Calculated properties

Calculations on strontium scandate (space group Cmcm) with diffusion Monte Carlo on cohesion (with LDA's fixed nodes) yield a cohesive energy by diffusion Monte Carlo of 6.61 eV per atom.
Calculations on rutile-type ZrO2 (space group P42/mnm) with diffusion Monte Carlo on cohesion (with LDA's fixed nodes) yield a cohesive energy by diffusion Monte Carlo of 7.67 eV per atom. Experiment gives ZrO2 (monoclinic, P21/c) a cohesive energy of 7.562 eV per atom (0 K).
With diffusion Monte Carlo on cohesion (with LDA's fixed nodes), we obtain for BC8N (space group Cc) a cohesive energy by diffusion Monte Carlo of 7.40 eV per atom.
Calculations on BaClF5 (space group P21/m) with diffusion Monte Carlo on cohesion (with LDA's fixed nodes) yield a cohesive energy by diffusion Monte Carlo of 3.11 eV per atom.
With diffusion Monte Carlo on cohesion (with LDA's fixed nodes), we obtain for MgBe8P6 (magnesium beryllium phosphide) (space group P2/m) a cohesive energy by diffusion Monte Carlo of 3.62 eV per atom.
With diffusion Monte Carlo on cohesion (with LDA's fixed nodes), we obtain for Sb14B19N19Te14S7 (space group P3) a cohesive energy by diffusion Monte Carlo of 4.82 eV per atom.
With diffusion Monte Carlo on cohesion (with LDA's fixed nodes), we obtain for aluminum oxyiodide (space group Pca21) a cohesive energy by diffusion Monte Carlo of 4.72 eV per atom.
With diffusion Monte Carlo on cohesion (with LDA's fixed nodes), we obtain for AlPO4 (space group P21) a cohesive energy by diffusion Monte Carlo of 5.90 eV per atom.
With diffusion Monte Carlo on cohesion (with LDA's fixed nodes), we obtain for lithium hexafluoroantimonate (space group R-3) a cohesive energy by diffusion Monte Carlo of 3.99 eV per atom.
With diffusion Monte Carlo on cohesion (with LDA's fixed nodes), we obtain for scandium selenite (space group P63/m) a cohesive energy by diffusion Monte Carlo of 4.83 eV per atom.
With diffusion Monte Carlo on cohesion (with LDA's fixed nodes), we obtain for magnesium acetylide (space group P42/mnm) a cohesive energy by diffusion Monte Carlo of 5.30 eV per atom.
Calculations on B24C3O2 (space group Cm) with diffusion Monte Carlo on cohesion (with LDA's fixed nodes) yield a cohesive energy by diffusion Monte Carlo of 6.38 eV per atom.
With diffusion Monte Carlo on cohesion (with LDA's fixed nodes), we obtain for ScAlCO (space group P63mc) a cohesive energy by diffusion Monte Carlo of 6.36 eV per atom.
With diffusion Monte Carlo on cohesion (with LDA's fixed nodes), we obtain for Al3O3N (space group R-3m) a cohesive energy by diffusion Monte Carlo of 6.20 eV per atom.
With diffusion Monte Carlo on cohesion (with LDA's fixed nodes), we obtain for cesium monosilicide (space group I41/acd) a cohesive energy by diffusion Monte Carlo of 2.81 eV per atom.
With diffusion Monte Carlo on cohesion (with LDA's fixed nodes), we obtain for vacancy-ordered double perovskite Rb2ZrI6 (space group Fm-3m) a cohesive energy by diffusion Monte Carlo of 3.16 eV per atom.